Calculated properties

Calculations on FeSi-type manganese silicide (+1% (001) biaxial strain, out-of-plane dimension fixed) with DFT (PBE) (remark: doubtful) yield a strain energy Es of 3.256 meV atom⁻¹. Calculations on cubic ceric oxide (+1% (001) biaxial strain, out-of-plane dimension fixed) with PET-OMat-S+D3(BJ) (machine-learned potential) yield a strain energy Es of 3.578 meV atom⁻¹ and an avg. in-plane stress (+ = tension) of 4.222 GPa.